Calculated properties

When the etch step (*Si)2SiCl2 + HCl(g) → (*Si)SiCl3 + *SiH (HCl breaking the Si-Si back bond; once the site has reacted with 1 Cl2) on Si0.5Ge0.5(100)-(2×1), with one Cl on each dimer atom (at the Si that starts bonded to Cl at 2.04, Cl at 2.06, Si at 2.33 and Si at 2.33 Å, whose 2.33 Å bond breaks, 1.22 nm² cell) is calculated with transition-state theory on RPBE//r²SCAN+rVV10 (remark: r2SCAN+rVV10 missed its lab check on barriers; includes the strain of a crowded layer; one random arrangement of the alloy), the common logarithm of the rate in s⁻¹ per empty site for crossing the barrier from the gas at 1 Torr and 25 °C is -37.9, the common logarithm of the rate in s⁻¹ per empty site for crossing the barrier from the gas at 1 Torr and 250 °C is -20.6 and the common logarithm of the rate in s⁻¹ per empty site for crossing the barrier from the gas at 1 Torr and 600 °C is -11.3.
We ran r²SCAN+rVV10 on the reaction H2S(g) → SH* + H* (dissociative adsorption; SH goes to the Ga atom and H to the As atom) at two bonded surface atoms (bare Ga and bare As) on clean GaAs(110) surface (1.35 nm² cell) and found that its transition-state interatomic distance of the S–Ga bond made in the reaction is 2.37 Å, its transition-state interatomic distance of the H–As bond made in the reaction is 1.70 Å, its TS bond length of the S–H bond that is cleaved is 1.87 Å and its lower bound on the size of the imaginary frequency along the reaction coordinate at the TS is 832 cm-1.
When a C atom (bonded to 1 F at 1.43 Å and 3 Si at 1.90 to 1.96 Å; bonded to the added F; 0.9 Å into the 4H-SiC from the interface at the C face (000-1) of 4H-SiC) at a C dangling bond (backed by three Si) with added F (charge 0; 0.2 Å into the 4H-SiC from the interface at the C face (000-1) of 4H-SiC) in a stack of nitrided 4H-SiC/SiO2 stack with (0001) and (000-1) interfaces is calculated with HSE06 ΔSCF (remark: atoms' shifts narrowly missed their lab check; one small model of the interface), the XPS binding-energy shift of C 1s from the same atom's defect-free value is 2.02 eV.
We ran LDA on layered hexagonal (held flat) GaN with P on 2.08% of the anion sites (stress-free, Ga48PN47 cell) (remark: not checked against measurements) and found that its relative energy with respect to the wurtzite phase is 489.2 meV per formula unit.
When the band of the Mo-Cl stretch of Cl bonded to Mo (one mode per cell) at the reacting site after the step O-MoCl4* + BEt3 → O-MoEtCl3* + BEt2Cl (earlier: MoCl5 binds at O-H and loses Cl as HCl) on Q³ α-cristobalite SiO2(101) surface (4.9 SiOH nm⁻²) (1.6 nm² cell) is calculated with PBEsol (remark: the product may have lower forms), the average length of the stretching bonds is 2.287 Å.
When the second transition state in the aqueous cleavage of the Si-As bond of SiF3-AsH2 (a cluster model of arsenic-doped silicon) by F⁻ (3 further explicit waters, etchant at 1 mol/L, associative path; at this point: Si-O forms) is calculated with B3LYP-D4/C-PCM, the distance between the central Si and the leaving As is 2.412 Å, the absolute value of the imaginary frequency is 74 cm-1, the incipient Si–O bond length is 2.782 Å and the angle between the forming bond and the leaving-group bond is 79 degrees.
When the F–F complex, with each F sitting off-centre in its own Ru vacancy, in Ru in P63/mmc (96-site supercell) is calculated with PBEsol on rescaled r²SCAN geometries (remark: not checked against measurements; may include binding to the vacancy beside F; the two sharing one site, which wasn't tried, may be lower; only an order of magnitude, with no vibrational entropy), the base-10 logarithm of the mass-action constant for pair formation at 100 °C (dilute solution, concentrations per host atom) is 20.4 and the base-10 logarithm of the mass-action constant for pair formation at 400 °C (dilute solution, concentrations per host atom) is 11.3.
We ran r2SCAN on an O atom (bonded to 3 In; 2.78 Å from the defect) at an O vacancy (charge +2; the missing O was bonded to 2 In and 1 Ga; nearest metals In at 2.3 Å, Ga at 2.6 Å, In at 2.8 Å, Zn at 3.0 Å and In at 3.8 Å) in a-In–Ga–Zn–O with cation ratio In:Ga:Zn = 4:1:1 (remark: not checked against measurements; a learned potential made the glass; without the cell's charged background, about 0.2 eV higher per unit of positive charge; with the core hole its sign may differ) and found that its initial-state O 1s core-level shift (CLS) from the mean O binding energy in the defect-free film is 0.31 eV and its initial-state O 1s core-level binding energy shift relative to the same atom in the defect-free structure is 0.32 eV.
When Be on Al's site next to C on N's site in wurtzite AlN in P63mc (charge -1, spin 1/2, about C3v symmetry, nucleus: Al with 3 N at 1.89 to 1.93 Å and 1 C at 1.90 Å, 1.9 Å from the atom with the most spin, mean of 3 alike) is calculated with r²SCAN on HSE06 geometries (remark: the isotropic part lacks core polarization), the ²⁷Al isotropic hyperfine coupling constant is -27.9 MHz and the b(²⁷Al) = (A_∥ − A_iso)/2 is 2.13 MHz.
When the titanium-vacancy pair (Ti_{Si}–V_{C}) in 4H-SiC (4H polytype, charge -2, on the C site with 4 Si at 1.88 to 1.90 Å and the Si site with 4 C at 1.88 to 1.89 Å, atom: Ti with 3 C at 2.12 to 2.19 Å and 3 Si at 2.59 to 2.64 Å, part of the defect) is calculated with r²SCAN ΔSCF (remark: such values missed their lab check, which had only other elements), the Ti 2p BE shift referenced to the titanium-on-silicon defect with charge 0 is -1.74 eV, the initial-state contribution to the Ti 2p core-level shift relative to substitutional Ti on the Si site in charge state 0 is -1.29 eV and the final-state contribution to the Ti 2p core-level shift relative to Ti on the Si site in charge state 0 is -0.45 eV.
When the In-O bond-breaking reaction in aqueous etching of In silicate by the F⁻ ion (cluster model In(OH)2(H2O)-OSi(OH)3) (3 further explicit waters, etchant at 1 mol/L, a path on which the metal first binds the new group) is calculated with r²SCAN-D4/SMD//B3LYP-D4 (remark: this method missed its lab check; includes the metal's uptake of water; the metal may hold too few waters; forms with a further bridge, which can be much lower, were left out), the relative free energy of the product complex (PC) at 25 °C, with the sum of the isolated reactants set to zero is -34.2 kJ/mol.
We ran r²SCAN+rVV10//rev-vdW-DF2 on the reaction HBr* → Br* + H* on Al-terminated γ-TiAl(110) precovered with 7.3 Br per nm² (1.37 nm² cell) (remark: not checked against measurements; the surface itself rearranges; an adsorbed state may be short-lived; the layer has a lower arrangement that the search missed; may include a further rebuilding of the surface; the slab's lower magnetic state isn't used) and found that its reaction energy at infinite separation of the adsorbed species is -2.06 eV.
When CoAl in Pm-3m (in hydrostatic tension) is calculated with r2SCAN (remark: run without spin, though a magnetic state lies lower at the highest stress), the change in volume at 12% average linear strain is 40.5 %, the change in volume at 14% average linear strain is 48.2 %, the change in volume at 16% average linear strain is 56.1 %, the change in volume at 18% average linear strain is 64.3 % and the change in volume at 20% average linear strain is 72.8 %.
We ran HSE06 (relaxed in HSE06) on interstitial O in amorphous In-Ga-Zn-O with an In:Ga:Zn atomic ratio of 1:3:2 (at a site where it rests at charge 0 as a peroxide ion, with O bonded to Ga at 1.94 Å, Ga at 2.12 Å, and O bonded to Zn at 2.02 Å, Ga at 2.16 Å, Zn at 2.19 Å) (remark: a learned potential made the glass; not checked against measurements, and a related check on crystals missed; one site in one model; a lower form of another sort isn't counted) and found that its effective Hubbard correlation energy U of the defect is -0.46 eV.
We ran PBEsol ΔSCF on HSE06 geometries on an O atom (bonded to 4 Hf at 2.10 to 2.24 Å; 3.1 Å from the defect's centre; 2.6 Å into the monoclinic HfO2 from the interface) at an O vacancy (charge +2; 0.8 Å into the monoclinic HfO2 from the interface) in a stack of m-HfO2(001) on a-SiO2 (remark: atoms' shifts narrowly missed their lab check; one small model of the interface) and found that its O 1s XPS peak shift on the binding-energy scale, measured from the mean position inside the defect-free monoclinic-phase HfO2 is 0.80 eV, its initial-state O 1s binding-energy shift with respect to the mean peak position inside the monoclinic HfO2 without the defect is 0.75 eV and its final-state (screening) contribution to the O 1s binding-energy shift with respect to the mean peak position inside the monoclinic HfO2 without the defect is 0.05 eV.
When gaseous MgEt(NH2) (name: amido(ethyl)magnesium) is calculated with binary-encounter-Bethe (BEB) theory on Hartree-Fock orbitals with an ωB97M-V threshold (remark: this method missed its lab check), the peak value of the total electron ionisation cross-section Q_ion is 11.6 Å².